Computed values

| Formula | Space group | Case | Functional | Remark | Result |
|---|---|---|---|---|---|
| sinoite (Si2ON2) | - | Ag dopant on a Si site | DFT-HSE06 | - | distance from the Ag atom to its nearest neighbour, N (charge -5) 2.23 Å; displacement of the Ag atom from the lattice site (charge -5) 0.94 Å |
| Ir(111)-(2×2)-O (0.25 ML O in fcc hollows) with 3.9 F per nm² adsorbed | - | reaction 1/2 F2(g) → F(surface), 1.02 nm² cell | RPBE//r2SCAN+rVV10 | r2SCAN+rVV10 missed its lab check | mean reaction energy (from zero up to this coverage) -2.18 eV |
| monoclinic HfO2 | P21/c | Sn on Hf's site next to Ti on Hf's site, charge 0, atom: Ti with 7 O at 1.90 to 2.31 Å, part of the defect | PBEsol ΔSCF on r2SCAN geometries | such values missed their lab check, which had only other elements | core-level Ti 2p binding-energy shift (relative to Ti on Hf's site at charge 0) -0.03 eV |
| SiO2/4H-SiC(11-20) | - | Si atom (bonded to 3 O at 1.62 to 1.64 Å and 1 Si at 2.52 Å; 1.4 Å from the defect's centre; 3.1 Å into the amorphous SiO2 from the interface) at an O vacancy (charge 0; 2.2 Å into the amorphous SiO2 from the interface) in a stack | r2SCAN ΔSCF on HSE06 geometries | atoms' shifts narrowly missed their lab check; one small model of the interface; the frozen core made Si's shifts 12% too large in test molecules; includes this model's interface dipole | core-level Si 2p binding-energy shift (relative to the mean line inside the 4H-SiC without the defect) 1.81 eV |
| zinc-blende GaAs | F-43m | Ru on Ga's site, in its lowest form at each charge | DFT-HSE06 | - | relaxation volume (charge 0) -3.8 Å³; slope of the formation energy with tensile biaxial strain in the (001) plane (charge 0, minimum over orientations) -16 meV/%; slope of the formation energy with tensile biaxial strain in the (001) plane (charge 0, maximum over orientations) 38 meV/%; slope of the formation energy with tensile strain under uniaxial stress along [110] (charge 0, minimum over orientations) -42 meV/%; slope of the formation energy with tensile strain under uniaxial stress along [110] (charge 0, maximum over orientations) 27 meV/% |
| HF attack on an InCl2(H2O)-PH2 cluster representing InP with In–P bond rupture in aqueous medium | - | 3 further explicit waters, etchant at 1 mol/L, a path on which the metal first binds the new group | ωB97M-V/SMD//B3LYP-D4 | this method missed its lab check; the metal has fewer neighbors than in many solids, so may react far more easily than its film; the metal may hold too few waters; ωB97M-V's barriers on metals are below measured ones | gas-phase electronic part of the Gibbs energy barrier at 25 °C 1.1 kJ/mol; continuum solvation part of the Gibbs energy barrier at 25 °C 3.4 kJ/mol; zero-point part of the Gibbs energy barrier at 25 °C 0.5 kJ/mol; thermal enthalpy part of the Gibbs energy barrier at 25 °C -1.4 kJ/mol |
| Ge(100)-(2×1), with one H on each dimer atom | - | etch step F2(g) → F (on a further Ge) + F (on the site's neighbour H), with the surface's Ge-H (the named bond) parted, which frees HF (the first reaction of F2 near the Ge-H end group's bond of (*Ge)2(*GeH)GeH), 1.28 nm² cell | HSE06-D3(BJ)//r2SCAN+rVV10 | not checked against measurements | reaction energy (from the separated reactants to the product) -4.30 eV |
| 4H-SiC | - | complex formed by a Cl dopant on a C site and a B dopant on a Si site, 4H polytype, charge -1, C1 symmetry, atom: the defect's B, with 3 C as neighbours | DFT-r2SCAN | - | single-atom (Einstein) wavenumber (stiffest axis, with all other atoms held) 740 cm-1; single-atom (Einstein) wavenumber (middle axis, with all other atoms held) 731 cm-1; single-atom (Einstein) wavenumber (softest axis, with all other atoms held) 529 cm-1 |